DFT results

formula  symmetry  theory  r2SCAN-BTE κl ∥ a at room temperature [W m⁻¹ K⁻¹]  b-axis lattice thermal conductivity at room temperature from the Boltzmann transport equation with r2SCAN [W m⁻¹ K⁻¹]  κL,c(300 K) from DFT (r2SCAN) + phonon BTE [W m⁻¹ K⁻¹]  thermal-conductivity-weighted median phonon mean free path at room temperature from r2SCAN BTE calculations [nm]  average LTC at room temperature excluding isotope scattering, from r2SCAN Boltzmann transport calculations [W m⁻¹ K⁻¹]  τ_4ph⁻¹/τ_tot⁻¹ for heat-carrying modes (r2SCAN-BTE, T = 300 K) [%]
Lu2ZrO5  Cmcm  DFT (r2SCAN)  12.78  8.69  13.90  84.8  11.82  5.6
In2 Mg3 S6  R3  DFT (r2SCAN)  4.17  4.17  4.83  76.1  4.42  8.3